Simulation summary

Formula & Space group & Case & Functional & Result \\
\hline
Ge5Si11 & Pm, monoclinic & (001) plane strained biaxially by +1% & PBE & hole effective mass (harmonic mean over directions) 0.158 m_0; elastic strain energy 2.599 meV per atom; average in-plane stress (σxx + σyy)/2 (tensile > 0) 1.893 GPa \\
CdSnO2 & P4mm, tetragonal & - & r2SCAN & hole effective mass (harmonic mean over directions) 0.857 m_0 \\
In3GaTe2Se2 & P3m1 & +1% uniaxial strain along [1-100] & r2SCAN+D3(BJ) & volume 31.5 Å^3/atom \\
NaNiZrF7 & Cmcm, orthorhombic & - & PBE+U & lattice parameter a 6.559 Å; unit-cell parameter b 10.84 Å; length of lattice vector c 7.979 Å \\
GeSi4C5 & R3m, rhombohedral & - & PET-OMAD-S (machine-learned potential) & stiffness matrix element C44 142.5 GPa \\
AgZn2GaO4 & P2/m, monoclinic & P = 6 GPa & PBEsol & hole effective mass (harmonic mean over directions) 0.570 m_0 \\
MgCu2TiO4 & P-6m2, hexagonal & - & PBE & spin polarisation in the vicinity of the Fermi level -24.31 % \\
TiWC & P3m1 & +2% biaxial strain in the (10-10) plane & PBEsol & theoretical bandgap 0.00 eV \\